Simulation summary

## intermetallic YSc₃Cu₄ in P4/mmm, tetragonal, titanium at the scandium position (TiSc) (site 1 of 3), 1 of 12 replaced
r2SCAN+SOC results
average DOS within approximately ±0.4 eV of the Fermi level: 0.731 states/eV per atom

## intermetallic Sc₄ZrNi₂Bi in Fmmm, orthorhombic, tin at the bismuth position (SnBi), 1 of 4 replaced
GGA-PBEsol results
average DOS within approximately ±0.4 eV of the Fermi level: 1.117 states/eV per atom

## intermetallic CoGa₂(001) in Cmcm, orthorhombic, film 17.2 angstroms in thickness
r²SCAN results
average DOS within approximately ±0.2 eV of the Fermi level: 0.451 states/eV per atom

## CaLa₂Cu₂O₆ (calcium lanthanum copper oxide) in I4/mmm, tetragonal
MACE-MPA-0 (machine-learned potential) results
G_H: 51.76 GPa
polycrystalline Young's modulus (Hill): 137.6 GPa
elastic stiffness coefficient c11: 250.5 GPa
elastic stiffness coefficient c12: 76.20 GPa
elastic stiffness coefficient c13: 86.55 GPa
elastic stiffness coefficient c33: 212.8 GPa

## In₃PAs₂ in Pm, monoclinic, germanium at the phosphorus position (GeP) (site 1 of 2), 1 of 4 replaced
GGA-PBEsol results
theoretical highest occupied to lowest unoccupied eigenvalue gap: 0.000 eV

## Na₂TlPO₄(100) in I4̄2m, tetragonal, film 14.1 angstroms in thickness
DFT-LDA results
ionization potential: 5.88 eV

## Cs₂MgCrH₆ (cesium magnesium chromium hydride) in P3̄m1, trigonal
SCAN+rVV10 results
remark: doubtful
hole effective mass (harmonic mean over directions): 3.285 m₀

## intermetallic Sc₂ZrPd(110) in P4/mmm, tetragonal, film 9.3 angstroms in thickness
HISS results
remark: doubtful: it includes the strain energy of another functional's geometry
surface energy σ: 1.27 J m⁻²